DFT results

LaSc3Fe (space group Pm-3m) / r²SCAN with spin–orbit coupling / mL(Sc) with spins along the c direction -0.002 μB / mL(Fe) with spins along the c direction 0.025 μB / Sc orbital moment for magnetization along the a axis -0.001 μB / Fe orbital moment for magnetization along the a axis 0.021 μB
MnNi3 (space group Cmmm) / r²SCAN with spin–orbit coupling / Mn orbital moment for magnetization along the a axis 0.012 μB / mL(Mn) with spins along the c direction 0.017 μB
BiMn2O6 (space group P-31m, #162) / r²SCAN with spin–orbit coupling / mL(Mn) with spins along the c direction -0.019 μB / Mn orbital moment for magnetization along [1 −1 0] -0.016 μB
WFe3 (space group P4/mmm, #123) / r²SCAN with spin–orbit coupling / mL(W) with spins along the c direction 0.037 μB / W orbital moment for magnetization along the a axis 0.052 μB